Calculated properties

According to HSE06, Ba₃Fe₂InO₈ (P3̄m1, No. 164) has a theoretical electronic band gap of 0.10 eV.